First-principles data

formula  symmetry  case  functional  incompressibility [GPa]
trigonal Co2HfO6 (cobalt hafnium oxide)  P-31m, No. 162  -  r²SCAN  245
monoclinic Cs2Hg(TeO3)2  C2/m, No. 12  -  r²SCAN  29
orthorhombic KTlBiF6 (potassium thallium bismuth fluoride)  Cmmm, No. 65  -  r²SCAN  66
orthorhombic YPdGe (yttrium palladium germanide)  Imm2, No. 44  -  r²SCAN  105
tetragonal Co3Al2 intermetallic  I4/mmm, No. 139  -  PBEsol  191
monoclinic Si3O5NH  Cm, No. 8  -  r2SCAN+rVV10  23
cubic Ca6ZrSi4 (calcium zirconium silicide)  P-43m, No. 215  -  r²SCAN  37
orthorhombic Sc3MnC4 (scandium manganese carbide)  Immm, No. 71  -  r²SCAN  167
PbBi2MgO8  P-1  -  r²SCAN  135
tetragonal SiTe2  I-42d, No. 122  -  r²SCAN  17
monoclinic Cr5O9 (chromium oxide)  C2/c, No. 15  -  r2SCAN+U  221
orthorhombic V5Fe4B2 (vanadium iron boride)  Cmmm, No. 65  -  r²SCAN  155
Bi2SnO6  P-31c  -  r²SCAN  133
tetragonal ScTaCo4Al2 intermetallic  P4/mmm, No. 123  -  r²SCAN  162
rhombohedral Li2HfTeO6  R3, No. 146  -  r2SCAN+rVV10  142
hexagonal TiAs (titanium arsenide)  P63/mmc, No. 194  no spin  r²SCAN  127